First-principles data

An Y substitutional on Ca (YCa) in CaF2 in No. 225 was studied in DD-RSH-CAM, where its nearest-neighbour Y–F distance, charge state +1 equals 2.25 Å, its off-center distance of the Y dopant, charge state +1 equals 0.00 Å, its nearest-neighbour Y–F distance, charge state 0 equals 2.29 Å, its off-center distance of the Y dopant, charge state 0 equals 0.17 Å, its nearest-neighbour Y–F distance, charge state -1 equals 2.27 Å and its off-center distance of the Y dopant, charge state -1 equals 0.27 Å. An Y substitutional on Mg (YMg) in tetragonal MgF2 was studied in DD-RSH-CAM, where its nearest-neighbour Y–F distance, charge state +1 equals 2.13 Å, its off-center distance of the Y dopant, charge state +1 equals 0.01 Å, its nearest-neighbour Y–F distance, charge state 0 equals 2.16 Å, its off-center distance of the Y dopant, charge state 0 equals 0.00 Å, its nearest-neighbour Y–F distance, charge state -1 equals 2.15 Å and its off-center distance of the Y dopant, charge state -1 equals 0.38 Å.